{"compound": "YSc3Pd8Cu4", "space_group": "Immm", "method": "vdW-DF3-opt2", "density of states within about 0.4 eV of the Fermi energy [states/eV per atom]": 0.323}
{"compound": "PtPdV6Si4", "space_group": "Pm", "system": "-3% uniaxial strain along [010], other dimensions held", "method": "DFT (r2SCAN)", "density of states within about 0.4 eV of the Fermi energy [states/eV per atom]": 0.667, "elastic strain energy [meV atom⁻¹]": 11.97, "uniaxial stress (tension positive) [GPa]": -9.601}
{"compound": "trigonal ZrSn3S7Te", "space_group": "#156", "system": "+0.8% uniaxial strain along [1-100]", "method": "vdW-DF2", "density of states within about 0.4 eV of the Fermi energy [states/eV per atom]": 0.187}
{"compound": "orthorhombic BeAu2GeSe4", "space_group": "#40", "system": "on the lattice of BeAg2GeSe4", "method": "DFT (PBEsol)", "density of states within about 0.4 eV of the Fermi energy [states/eV per atom]": 0.392}
{"compound": "trigonal Sn3Sb2Se6", "space_group": "#162", "system": "+0.75% shear strain between [11-20] and [0001]", "method": "DFT (PBEsol)", "density of states within about 0.4 eV of the Fermi energy [states/eV per atom]": 0.185, "elastic strain energy [meV atom⁻¹]": 0.129, "shear stress σ_s [GPa]": 0.213}
{"compound": "trigonal TaTi2O6", "space_group": "#162", "system": "P-31m order with 33% unlike pairs", "method": "DFT (r2SCAN)", "density of states within about 0.4 eV of the Fermi energy [states/eV per atom]": 0.395, "spin polarization near the Fermi level [%]": 62.14, "max. atomic spin moment m_s [μ_B]": 0.443, "energy relative to the P-31m ordering with 67% unlike pairs [meV atom⁻¹]": 76.58}
{"compound": "rhombohedral NbMoSe4", "space_group": "#160", "method": "DFT (LDA)", "density of states within about 0.4 eV of the Fermi energy [states/eV per atom]": 0.399}
{"compound": "CePd2Al3In5", "space_group": "Cm", "system": "-1.5% biaxial strain in the (100) plane", "method": "DFT (PBEsol)", "density of states within about 0.4 eV of the Fermi energy [states/eV per atom]": 0.874, "spin polarization near the Fermi level [%]": 50.63, "max. atomic spin moment m_s [μ_B]": 0.826, "elastic strain energy [meV atom⁻¹]": 3.575, "average in-plane stress (σ_xx + σ_yy)/2 (tensile > 0) [GPa]": -1.960}
{"compound": "FeBi2", "space_group": "I4/mcm", "system": "spins parallel", "method": "DFT (LDA)", "density of states within about 0.4 eV of the Fermi energy [states/eV per atom]": 0.940, "spin polarization near the Fermi level [%]": -63.97, "max. atomic spin moment m_s [μ_B]": 2.432}
{"compound": "Eu2Rh2Al8SiGe3", "space_group": "I4mm", "method": "DFT (PBEsol)", "density of states within about 0.4 eV of the Fermi energy [states/eV per atom]": 0.635, "spin polarization near the Fermi level [%]": 63.44, "max. atomic spin moment m_s [μ_B]": 6.518}
{"compound": "monoclinic HfTaTeSSe2", "space_group": "#6", "system": "+1.2% biaxial strain in the (001) plane", "method": "MVS", "density of states within about 0.4 eV of the Fermi energy [states/eV per atom]": 0.432}
{"compound": "Cu4AlInS6", "space_group": "Cm", "method": "HISS", "density of states within about 0.4 eV of the Fermi energy [states/eV per atom]": 0.377}
{"compound": "triclinic C8H6N2O2Te4", "space_group": "#2", "method": "PBEsol+D3(BJ)", "density of states within about 0.4 eV of the Fermi energy [states/eV per atom]": 0.098}
{"compound": "tetragonal Ti4Mn3Fe", "space_group": "#139", "system": "-1.6% uniaxial strain along [001]", "method": "DFT (r2SCAN)", "density of states within about 0.4 eV of the Fermi energy [states/eV per atom]": 1.061, "elastic strain energy [meV atom⁻¹]": 3.531, "uniaxial stress (tension positive) [GPa]": -5.201}
{"compound": "hexagonal Ta2Cr2AlC3", "space_group": "#194", "system": "+0.5% biaxial strain in the (0001) plane", "method": "DFT (PBEsol)", "density of states within about 0.4 eV of the Fermi energy [states/eV per atom]": 0.490, "spin polarization near the Fermi level [%]": 8.55, "max. atomic spin moment m_s [μ_B]": 0.918, "elastic strain energy [meV atom⁻¹]": 0.798, "average in-plane stress (σ_xx + σ_yy)/2 (tensile > 0) [GPa]": 2.030}
{"compound": "cubic Zr4Ni5Ag3Sn4", "space_group": "#215", "system": "on the lattice of Zr4Ag3Pd5Sn4", "method": "hybrid DFT (HSE06)", "density of states within about 0.4 eV of the Fermi energy [states/eV per atom]": 0.287}